[r2SCAN] Pt impurity in Cu: dγ_SF/dc = 1.489 mJ/m² per at.%, SFE of the pure metal = 51.074 mJ/m², ΔV per solute atom = 4.856 Å^3
[r2SCAN] Cr impurity in Cu: dγ_SF/dc = -0.005 mJ/m² per at.%, SFE of the pure metal = 51.074 mJ/m², ΔV per solute atom = 3.878 Å^3
[r2SCAN] Pb impurity in Cu: dγ_SF/dc = -6.240 mJ/m² per at.%, SFE of the pure metal = 51.074 mJ/m², ΔV per solute atom = 14.297 Å^3
[r2SCAN] Ir impurity in Ag: dγ_SF/dc = 2.493 mJ/m² per at.%, SFE of the pure metal = 18.212 mJ/m², ΔV per solute atom = -4.497 Å^3